Within LDA, hexagonal AgAu<sub>3</sub>InBi (P-6m2, #187) is found to have a calculated energy band gap of 0.00 eV. Within HSE06@PBE, HfSnSi2O8 (I-4m2) (+3% biaxial strain in the (110) plane) is found to have a calculated energy band gap of 3.97 eV. Within WC, tetragonal AgIn<sub>2</sub> (I4/mmm, #139) (at 1 GPa) is found to have a calculated energy band gap of 0.00 eV. Experiment gives AgIn2 (C16, I4/mcm) at ambient pressure a band gap of 0 eV (a metal, no gap). Within GGA-PBEsol, LaOH (Fddd) is found to have a calculated energy band gap of 2.06 eV. Within r²SCAN, LiScS2 (P3m1) is found to have a calculated energy band gap of 0.89 eV. Within HSE06@PBE, orthorhombic Cs<sub>2</sub>PbO<sub>3</sub> (Cmcm, #63) (+3% biaxial strain in (001), no Poisson relaxation) is found to have a calculated energy band gap of 2.76 eV. trigonal BAlAsBi (P3m1, #156) (in the BAlAsSb lattice) was studied in PBE0, where its calculated energy band gap equals 1.43 eV. Within HSE06@PBE, BaFCl (P4/nmm) is found to have a calculated energy band gap of 6.81 eV.